Calculated properties

According to r2SCAN+rVV10, Te3S [P3121, no. 152] has an E_form of 0.02 eV atom⁻¹.